DFT results

An F atom (bonded to Mo, and to Ga of the surface; F-Mo 2.11 Å, F-surface Ga 2.04 Å; one of 2 alike) of intact adsorbed MoF6 on clean (101̄0) surface of GaN (coverage 1.01 per nm²) was studied in HSE06 ΔSCF on r²SCAN+rVV10 geometries (remark: not checked against measurements), where its core-level F 1s binding-energy shift (relative to F bonded to Mo in gaseous MoF6) equals -3.66 eV.
Sn at the Σ3(112)[11̄0] symmetric tilt GB in fcc Ir (substituting for Ir, 2.76 solute atoms per nm²) was studied in LAK + Landauer transport (remark: the same calculation in r2SCAN missed its lab check on pure metals' clean boundaries; may not be converged), where its specific resistance added to the clean boundary's equals 0.178 fΩ m², its specific resistance equals 0.781 fΩ m², its mean electron reflection probability equals 60.6 % and its Landauer conductance per area equals 0.7762 ×10¹⁵ S/m².
Within rev-vdW-DF2, a bilayer of MoSiGeN4 (N-Si-N-Mo-N-Ge-N from the bottom) on WSi2N4 in AbBcBbA BaAcAaB stacking (sites lettered from the bottom, anions in capitals, strained to a common lattice) (remark: not checked against measurements) is found to have a valence band maximum relative to the vacuum above of -5.833 eV and a conduction band minimum relative to the vacuum above of -4.522 eV.
a bilayer of ZrSSe (Se-Zr-S from the bottom) on ZrSSe (S-Zr-Se from the bottom) in AbC AbC stacking (sites lettered from the bottom, anions in capitals) was studied in optB86b-vdW (remark: not checked against measurements), where its interlayer shear mode of rigid layers equals 20.8 cm-1 and its interlayer breathing mode of rigid layers equals 36.6 cm-1.
Feᵢ in ceria (ceric oxide) in Fm3̄m was studied in DFT-r2SCAN (remark: a lower state may be missing), where its unpaired electrons (charge +5) equals 3, its unpaired electrons (charge +3) equals 1, its unpaired electrons (charge +2) equals 4, its unpaired electrons (charge +1) equals 3, its local moment on the Fe atom (charge +5, in its PAW sphere) equals 2.35 μB and its local moment on the Fe atom (charge +3, in its PAW sphere) equals 1.00 μB.
The P_Si–Oᵢ complex in β-trisilicon tetranitride in P6₃/m (net spin 1 μB at charge 0 and 0 μB at charge -1) was studied in DFT-HSE06 (remark: it has rearranged away from the named sites), where its mass-weighted displacement ΔQ between the charge states (0/-1) equals 1.12 amu^½ Å and its largest displacement of an atom between the charge states (0/-1) equals 0.11 Å.
a shorted capacitor of polar (Pca21) Hf0.5Zr0.5O2 (111) between Pt(111) electrodes (6 cation planes thick, ordered alloy, fcc Pt strained to fit the film, abrupt single-domain model, polarization counted from cubic fluorite, with 1 O added for each outermost cation at its top interface, at the bottom electrode) was studied in PBEsol on r²SCAN+rVV10 geometries (remark: the same calculation in r2SCAN+rVV10 missed its lab check; an electrode reconstructed; includes any change in the interface's bonding), where its change in the electron barrier on polarization switching (pointing away from the electrode minus toward it) equals 0.18 eV.
a shorted parallel-plate capacitor made of (0001)-oriented WZ ZnO and (111)-oriented, titanium-terminated TiC electrodes (8 cation planes thick, rock-salt TiC strained to fit the film, single domain) was studied in r²SCAN+rVV10 (remark: not checked against measurements; the electrode is strained by up to 5.7%; an interface reacted; sensitive to the k-mesh; a band edge is near the Fermi level in r2SCAN+rVV10, so carriers may spill into the film), where its electric displacement field in the film's middle equals 94.0 μC/cm².